[ωB97M-V//r2SCAN+rVV10] CH4 adsorbed on GaN(10-10) carrying a single OH on every top-layer Ga and a single H on every top-layer N, not dissociated, surface concentration 1.01E14 cm-2 (remark: not checked against measurements): adsorption energy (negative if bound) = -0.20 eV
[ωB97X-D3(BJ)] the gas-phase ligand exchange Mo(CH2CHCH2)Cp(CO)2 + Al(C2H5)3 → Mo(C2H5)Cp(CO)2 + Al(CH2CHCH2)(C2H5)2: length of the new molybdenum–carbon bond in the first reaction product = 2.18 Å, Mayer bond order (MBO) of the newly formed Mo–C bond in the first product = 0.90, Hirshfeld partial charge on the Mo atom of the first product = 0.36 e, distance between the newly bonded Al and C atoms in the second product = 2.00 Å, Mayer bond index for the Al-C bond formed in the second product = 1.52, Hirshfeld charge of the aluminum atom in the second product = 0.48 e
[DFT-r2SCAN] zinc-blende GaAs [F-43m], Si on As's site next to Si on Ga's site, charge 0, atom: As with 1 Si at 2.40 Å and 3 Ga at 2.48 to 2.49 Å, 2.4 Å from the defect: As Bader charge q (ground state) = -0.77 e, As Bader charge variation ΔQ with respect to the perfect lattice = -0.10 e
[r2SCAN ΔSCF] amorphous Ga-Zn-O with Ga:Zn = 2:1, Ga atom (with a share of the trapped electrons; neighbours O at 1.91, 1.93 and 1.96 Å; nearest metal Zn at 2.37 Å; 2.37 Å from the defect) at an O vacancy holding one H (charge -1; as H on metal; the missing O was bonded to 2 Ga and 1 Zn; nearest metals Zn at 1.8 Å, Ga at 1.8 Å, Ga at 2.4 Å, Ga at 3.0 Å and Ga at 3.2 Å) (remark: not checked against measurements; a learned potential made the glass; it may ionize in a larger cell; metals trap two of the electrons; without the cell's charged background, about 0.2 eV higher per unit of positive charge): gallium 2p core-level binding energy minus its mean value in the film without defects = -1.08 eV
[r2SCAN+rVV10] Si(111) with a monolayer of H (one on each outermost Si atom), etch step (*Si)SiI3 + HI(g) → *SiH + SiI4(g) (HI breaking the last Si-Si back bond; once the site has reacted with 2 HI), supercell cross-section 1.15 nm² (remark: this method missed its lab check on barriers; a lower path may exist; other bonds change too): activation barrier relative to the adsorbed reactants = 1.63 eV, transition-state energy relative to the separated reactants = 1.38 eV, effective barrier (largest energy rise from an earlier to a later state along the pathway, including desorption) = 1.63 eV
[DFT-r2SCAN] sigma-5 (310)[001] symmetric tilt grain boundary in fcc Ir with O impurity, 0.94 nm² per solute atom (remark: this method missed its lab check): ΔE_seg for the most stable segregation site, bulk Ir substitutional reference (negative = attractive) = -1.51 eV
[PBEsol ΔSCF on HSE06+D3(BJ) geometries] 1L MoS2 covered by amorphous HfO2, O atom (bonded to 3 Hf at 1.97 to 2.20 Å; 2.1 Å from the defect's centre; 3.3 Å into the amorphous HfO2 from the interface) at an O vacancy (charge 0; 4.2 Å into the amorphous HfO2 from the interface) in a stack (remark: atoms' shifts narrowly missed their lab check; one small model of the interface): ΔBE(O 1s) vs. the interior mean of defect-free amorphous HfO2 = 0.18 eV, O 1s initial-state shift with respect to the average binding energy in the interior of the amorphous HfO2 without the defect = 0.31 eV, screening contribution to the O 1s binding-energy shift with respect to the average inside the a-HfO2 without the defect = -0.13 eV
[LAK with a full core hole on r2SCAN geometries] In-Ga-Zn oxide (amorphous, 1:4:1 metal atomic ratio), O atom (neighbours Ga at 1.80 Å (which has 4 O), In at 2.03 Å (5 O)), quenched structure 2, no defects, broadening of 1 eV, energy axis shifted so the ZnO peak matches experiment (remark: such values missed their lab check; a learned potential made the glass): O K-edge absorption onset at a cross section of 0.25 Mb = 531.25 eV, center of mass of the O K-edge XAS spectrum between 528 and 548 eV = 538.27 eV, O K-edge XANES peak energy (peak 1 of 2) = 533.9 eV, energy of the 2nd of 2 peaks in the O K-edge XANES = 538.6 eV